Computed values

DD-r2SCAN run on monoclinic hafnium oxide, Rh in an interstitial position, spin state with total moment 1 μB for defect charge +4 and 0 μB for defect charge +3 (remark: an unsure charge correction; such values missed their lab check) finished: vertical emission energy for radiative electron capture at charge state +4 = 5.15 eV